LAK with a full core hole on r2SCAN geometries predicts that an O atom (neighbours Ga at 1.84 Å (which has 4 O), Ga at 2.05 Å (5 O), Zn at 2.14 Å (5 O), Zn at 2.34 Å (4 O)) in non-crystalline In–Ga–Zn oxide with [In]:[Ga]:[Zn] = 2:3:1 (no defects, quench #3, broadening = 1 eV, energy calibrated to expt. ZnO peak) (remark: not checked against measurements; a learned potential made the glass) has an O K-edge absorption cross section at the 1st of 2 peaks of 1.43 Mb and a σ_peak (O K-edge, 2nd of 2 peaks) of 0.47 Mb.

DFT (r2SCAN) gives a Zn atom (bonded to 4 O; 2.88 Å from the defect) at an O vacancy holding one H (charge -1; as H on metal; the missing O was bonded to 1 Ga and 2 Zn; nearest metals Ga at 1.5 Å, Zn at 1.5 Å, Zn at 1.9 Å, Zn at 3.1 Å and Zn at 3.2 Å) in amorphous oxide of Ga and Zn in the atomic ratio 1:5 (remark: such values missed their lab check; a learned potential made the glass; it may ionize in a larger cell; metals trap two of the electrons, and in HSE06 such forms are almost never as stable as charge +1) a nuclear quadrupole coupling constant C_Q of ⁶⁷Zn of -20.3 MHz and an electric field gradient asymmetry parameter of 0.75.

r2SCAN+rVV10 gives a rearranged form of bare β-Si3N4(0001), after adsorbing 18.7 H per nm² (1.50 nm² cell) (remark: a rebuilt layer, which a real surface needn't reach; from a provisional projection) a mean ICOHP for H-Si pairs where the added H binds to 1 Si of -6.27 eV and a mean ICOBI per H–Si bond, added H with 1 Si neighbors of 0.88.

DFT (r2SCAN) gives S on C's site next to interstitial C in 4H-SiC (space group P63mc) (on the hexagonal site of C, net spin 1 μB at charge +1 and 0 μB at charge 0, in a metastable form at charge +1) (remark: it has rearranged away from the named sites; such energies were too low in their lab check) a vertical photoluminescence energy for electron capture at charge +1 of 1.84 eV and a vertical optical transition energy for hole ionization at q = +1 of 0.77 eV.

rev-vdW-DF2 predicts that the decomposition of chemisorbed or physisorbed SiFCH3 to surface-bound SiCH3 and F on Co/Si-terminated CoSi2(110) has a length of the breaking Si-F bond in the transition state of 1.97 Å, a rigid-slab imaginary frequency at the first-order saddle point, given as a positive number of 113 cm-1, a net Bader charge on the adsorbate in the activated complex of -0.31 e and an E_ZPE(TS) − E_ZPE(IS) of -0.03 eV.

RPBE ΔSCF on r2SCAN+rVV10 geometries predicts that a Cl atom (in BCl2; bonded to B, and to 2 W of the surface) of the adsorbed product of the step BCl3 → BCl2* + Cl* on clean W(110) surface (0.88 nm⁻² coverage) (remark: not checked against measurements; the product may have lower forms) has a ΔBE(Cl 2p3/2) vs. Cl bonded to B in BCl3(g) (adsorbate-free surface work function Φ added) of -2.13 eV.

PW6B95-D3(BJ)//ωB97X-D3(BJ) (ωB97X-V for some structures) gives the gas-phase reaction Ru(C2H5)Cp(CO)2 + Si(CH3)(OSiH3)3 → Ru(C2H5)(CH3)(CO)2 + Si(OSiH3)3(cyclo[CHCHCHCHCH]) (second reactant: a molecular model of a methyl; surface modeled: a low-k organosilicate) (remark: not checked against measurements) a ΔrH(298 K) of 235.6 kJ mol⁻¹.

DFT-LDA gives MoSSe (Se-Mo-S upward) sliding atop MoSSe (S-Mo-Se upward) from AbA BcB to AbA CaC stacking (under +4% biaxial strain, stacking listed bottom to top, anions in uppercase) (remark: not checked against measurements; the LDA lacks long-range dispersion) an interlayer BE of 13.34 meV/Å².

BEEF-vdW on rev-vdW-DF2 geometries gives an ordered monolayer of the phosphonic acid C10H6F17O3P (R-PO(OH)2 → RPO3H* + ½ H2, R = 1H,1H,2H,2H-perfluorodecyl) on bare (110) surface of RuAl (2.66 × 10¹⁴ molecules/cm², 1 per cell) (remark: not checked against measurements; r2SCAN+rVV10's magnetism here may be an artefact) a reaction energy per molecule relative to the uncoated surface and gas-phase molecules (negative = favorable) of -2.26 eV and a work function of the surface without the monolayer of 4.91 eV.

DD-r2SCAN gives aluminum-site lanthanum in α-Al2O3 (charge-state-specific ground-state geometry) (remark: not checked against measurements) a defect relaxation volume for q = 0 of 18.0 Å³, a dE_f/dε for biaxial strain in the (001) plane, tension positive, q = 0 of -657 meV/% and a strain derivative of the defect formation energy under uniaxial tension along [100], charge state 0 of -232 meV/%.

optB88-vdW//rev-vdW-DF2 predicts that the reaction AlH3(N(CH3)3)* → AlH2(N(CH3)3)* + H* on Al/Ir-terminated IrAl(110) precovered with 2.9 CH2CHCH2 per nm² (supercell area of 1.02 nm²) (remark: the same calculation in rev-vdW-DF2 missed its lab check on clean surfaces' barriers; only an estimate, as no saddle converged) has a saddle-point energy with respect to the gaseous reactant of -2.31 eV and a ΔEa,app (covered − clean), with gas-phase reference states of 1.00 eV.

rev-vdW-DF2//r2SCAN+rVV10 predicts that EtSH adsorbed on fluorinated MgO(111), with 13.1 bridging F per nm² (adsorbed as the whole molecule, 1.09 per square nanometre) (remark: not checked against measurements) has a binding energy to the surface (negative if bound) of -0.22 eV.

rev-vdW-DF2 gives adsorbed C2H5 on Ru(0001) with preadsorbed Cl at 5.9 atoms/nm² (supercell area of 1.02 nm²) a total net Bader charge summed over the adsorbate atoms of -0.16 e, a work-function difference between the surface with and without the adsorbate of -0.07 eV and a highest harmonic vibrational frequency of the adsorbate of 3036 cm-1.

RPBE//rev-vdW-DF2 gives the elementary step SiHCl3* → SiCl3* + H* on Mo3Si(110) (Si termination) with CO pre-adsorbed at 3.0 per nm² (supercell area of 1.35 nm²) (remark: the clean surface's value is doubtful) a ΔEa,app (covered − clean), with gas-phase reference states of 0.23 eV.

r2SCAN with half a core hole gives an O atom (neighbours Ga at 1.88 Å (which has 4 O), Ga at 1.90 Å (4 O), In at 2.12 Å (6 O)) in non-crystalline In–Ga–Zn oxide with [In]:[Ga]:[Zn] = 2:2:1 (no defects, quench #7, broadening = 1 eV, energy calibrated to expt. ZnO peak) (remark: such values missed their lab check; a learned potential made the glass) a rising-edge energy at 0.25 Mb in the O K-edge absorption spectrum of 532.60 eV, a centre of gravity of the oxygen K-edge X-ray absorption spectrum over 528–548 eV of 538.82 eV, a position of the 1st of 3 absorption peaks at the O K edge of 534.6 eV, an energy of the 2nd of 3 maxima in the oxygen K-edge X-ray absorption spectrum of 538.3 eV and a photon energy at the 3rd of 3 O K-edge absorption maxima of 543.1 eV.

hybrid DFT (HSE06) predicts that H interstitial in the interfacial region of Al2O3 on As-terminated (001) GaAs (2.4 Å into the GaAs from interface 2, the lower As-terminated (001) face of GaAs against Al2O3, bonded to 1 As at charge +1, bonded to 1 Ga at charge -1) (remark: one site in one model; a metastable level; its depth differs with its charge; this method missed its lab check) has a 0/-1 trap level above the GaAs valence band edge of 0.03 eV, a thermodynamic transition level (0/-1), energy below the conduction band edge of GaAs of 1.22 eV, a 0/-1 trap level above the valence band edge of amorphous Al2O3 of 3.68 eV and a CTL (0/-1) depth below the a-Al2O3 CBM of 1.76 eV.

RPBE on rescaled r2SCAN geometries predicts that the Pt-O pair (Pt on Ni's site and O off-centre on a vacant Ni site) in orthorhombic Ni1 Si1 (space group No. 62) (MnP-type, 96-site supercell, pair separation 3.63 Å, lattice-site separation 2.69 Å, no common host neighbors, O coordinated by 3 Si) (remark: not checked against measurements; may include binding to the vacancy beside O; the interaction reaches far, so further shells and periodic images may matter) has a pair binding energy (positive when binding is favorable) of 0.083 eV.

DFT (r2SCAN) predicts that a Ga atom (bonded to 4 O at 1.80 to 1.86 Å) (the lower in coupling of 2 such) in amorphous In-Ga-Zn oxide (In:Ga:Zn = 1:3:2) (defect-free, quenched sample 6) (remark: such values missed their lab check; a learned potential made the glass) has a C_Q(⁷¹Ga) of -10.3 MHz and an electric field gradient asymmetry parameter of 0.71.

DFT (r2SCAN) gives an O atom (bonded to 1 Ga and 2 Zn; 3.92 Å from the defect) at interstitial H (charge -1; as a hydroxyl; nearest metals Zn at 2.6 Å, Zn at 2.6 Å, In at 2.6 Å, In at 2.6 Å and Ga at 2.7 Å) in amorphous In-Ga-Zn oxide (In:Ga:Zn = 5:1:3) (remark: such values missed their lab check; a learned potential made the glass; metals trap two of the electrons, and in HSE06 such forms are almost never as stable as charge +1; includes a lasting rearrangement of the glass) a NQCC C_Q for ¹⁷O of 1.94 MHz and an electric field gradient asymmetry parameter of 0.56.

binary-encounter-Bethe (BEB) theory on Hartree-Fock orbitals with an ωB97M-V threshold gives gaseous Ni(allyl)(hfac) (name: (allyl)(hexafluoroacetylacetonato)nickel) (remark: not checked against measurements; its ionization threshold is unsure) a total ionisation cross section σ_ion for 10 eV electrons of 0.201 Å², a total ionisation cross section σ_ion for 12 eV electrons of 0.728 Å², a total ionisation cross section σ_ion for 15 eV electrons of 1.80 Å², a total ionisation cross section σ_ion for 20 eV electrons of 4.55 Å², a total ionisation cross section σ_ion for 30 eV electrons of 11.3 Å² and a total ionisation cross section σ_ion for 50 eV electrons of 19.2 Å².

DFT (r2SCAN) gives an O atom (bonded to 2 In and 1 Ga; 3.74 Å from the defect) at an O vacancy with one H 2.3 Å away (charge -1; as H on metal; the missing O was bonded to 1 In and 2 Ga; the metals nearest to the vacant site are Ga at 1.7 Å, In at 1.7 Å, Ga at 2.2 Å, Zn at 3.2 Å and In at 3.2 Å) in non-crystalline In–Ga–Zn oxide with [In]:[Ga]:[Zn] = 2:1:1 (remark: such values missed their lab check; a learned potential made the glass; it may ionize in a larger cell; metals trap two of the electrons, and in HSE06 such forms are almost never as stable as charge +1) a NQCC C_Q for ¹⁷O of 5.16 MHz and an electric field gradient asymmetry parameter of 0.68.

optB88-vdW//rev-vdW-DF2 gives Mo(CH2CHCH2)Cp(CO)2 adsorbed on Mo(321) precovered with 10.8 H per nm² (supercell area of 1.67 nm²) (remark: the same calculation in rev-vdW-DF2 missed its lab check on clean surfaces; an adsorbate's ring lies on the surface, and has nearly left its metal; an adsorbed state may be short-lived) a weakening of adsorption relative to the clean surface (positive if weaker) of 2.87 eV.

r2SCAN+rVV10 with HSE06 band edges gives germanium-site silicon in triclinic Ge4 S3 Se1 (space group No. 2) (ordered-alloy cell, site 2i, S coordination number 3, mean interatomic distance to these S atoms 2.44 Å) (remark: a charge may not be stable) a (0/2+) level relative to the valence band maximum of 0.01 eV and a (0/2+) level's depth below the conduction band minimum of 1.61 eV.

r2SCAN with half a core hole gives a random O atom in amorphous In-Ga-Zn oxide (In:Ga:Zn = 1:2:1) (defect-free) (remark: such values missed their lab check; a learned potential made the glass) a 64-site average of the O K-shell photoabsorption threshold Eth (0.25 Mb crossing, 1 eV smearing, calibrated to the experimental ZnO peak position) of 532.26 eV, an O K-edge onset (σ = 0.25 Mb, 1 eV broadening, calibrated to expt. ZnO peak, min. of 64 sites) of 530.89 eV, an onset energy E_onset of the O K absorption edge at 0.25 Mb (largest of 64 site values, 1 eV broadening, calibrated against the measured ZnO peak) of 533.45 eV, a 1σ width of the distribution of O K-edge absorption onset energies over 64 sites of 0.53 eV, a mean E_onset at the O K edge (6 sites bonded to 2 Ga + 1 Zn, threshold 0.25 Mb, broadening 1 eV, calibrated to expt. ZnO peak) of 532.80 eV and an O K-edge onset for O bonded to 3 Ga (σ = 0.25 Mb, 1 eV broadening, calibrated to expt. ZnO peak, avg. of 3 sites) of 533.06 eV.

rev-vdW-DF2 gives the reaction IrO(CH2CHCHCH2)* → IrO* + CH2CHCHCH2* on Ir(100) (remark: this method missed its lab check; the surface itself rearranges; only an estimate, as no saddle converged) a transition-state energy relative to the adsorbed reactant of 1.02 eV.

DFT (PBEsol) predicts that Ag migration by the interstitial mechanism in cubic Sc2O3 (space group Ia-3) (path: the lowest for long-range travel, charge +1) (remark: a rival form or path lies close; not checked against measurements) has a ΔVm (> 0 if the migration barrier rises under compression) of 3.8 Å³, a lowest slope of migration energy vs. tensile biaxial strain in the (001) plane among hop orientations of -57 meV/%, a maximum ∂Em/∂ε_biax over orientations, (001) plane, tensile strain positive of -25 meV/%, a smallest signed change in migration barrier per unit tensile strain over all orientations, uniaxial stress along [110] of -74 meV/% and a max. dE_m/dε over orientations (uniaxial stress ∥ [110], tensile ε > 0) of 56 meV/%.

PBEsol on HSE06 geometries gives N on O's site next to Ti on Hf's site in monoclinic HfO2 (space group P21/c) (charge +2, spin 1/2, on the O site with 3 Hf at a mean 2.08 Å, about C1 symmetry, nucleus: Hf with 7 O at 2.02 to 2.25 Å, 3.04 Å from the atom with the most spin) a Voronoi atomic spin population ρ of 0.013 electrons.

r2SCAN+rVV10 on rescaled rev-vdW-DF2 geometries gives Sn in place of one Ti atom 0.6 Å below the Si/Ti-terminated C54-TiSi2(131) surface (axes a < b < c, Sn relaxes off the site) (remark: the same calculation in rev-vdW-DF2 missed its lab check on pure metals) an E_sub (Sn replacing Ti, solid α-Sn and solid Ti references) of 2.72 eV and a segregation energy ΔE_seg referenced to a like site 4.6 Å beneath the surface (negative values favour this site) of -1.67 eV.

r2SCAN+rVV10 gives the reaction Sb(CH3)3(g) → Sb(CH3)2* + CH3* (dissociative adsorption) at the two atoms of one dimer (bare Si and bare Si) on otherwise saturated H/Si(001)-(2×1) surface (cell area 2.36 nm²) a saddle-point distance R(Sb···Si) of the bond formed in the reaction of 3.20 Å, a saddle-point distance R(C···Si) of the bond formed in the reaction of 2.15 Å and a saddle-point distance R(Sb···C) of the bond broken in the reaction of 2.43 Å.

HSE06 + one-dimensional multiphonon theory predicts that zinc-site iron in Te1 Zn1 (total magnetization (μB): 4 for q = 0, 3 for q = -1) (remark: other routes probably dominate; depends on where the coupling is taken; such values missed their lab check badly, and real capture can be far faster) has an electron trapping cross-section at 300 K, direct multiphonon mechanism, trap charge 0 before capture of 4.7e-22 cm², an electron trapping cross-section at 150 K, direct multiphonon mechanism, trap charge 0 before capture of 4.5e-23 cm², an electron trapping cross-section at 450 K, direct multiphonon mechanism, trap charge 0 before capture of 1.4e-21 cm², a Cn (300 K, direct multiphonon capture, defect charge q = 0 before capture) of 1.6e-14 cm³/s and an activation energy of the electron capture cross-section near 300 K, charge state 0 of 0.08 eV.

transition-state theory on RPBE//r2SCAN+rVV10 predicts that the ligand transfer F* + AlCl(CH3)2 → Cl* + AlF(CH3)2, which hands Cl to a top La atom (originally bonded to 9 F; already with 2 Cl in place of as many F) on LaF3(0001) (1.33 nm² cell) (remark: r2SCAN+rVV10 missed its lab check on barriers; a higher saddle may lie on the way; a lower path may exist; the saddle may be that of another motion) has a log10 k (k in s⁻¹) at 150 °C, starting from the adsorbed state of 6.9, a log10 k (k in s⁻¹) at 250 °C, starting from the adsorbed state of 8.0 and a log10 k (k in s⁻¹) at 350 °C, starting from the adsorbed state of 8.8.

PW6B95-D3(BJ)//ωB97X-D3(BJ) predicts that gaseous Co(CH3N(CH3)NH)(acac) (acac: acetylacetonate) (remark: a ground state's spin is unsure) has a relative energy of the doublet state with respect to the quartet of -1.5 kJ mol⁻¹.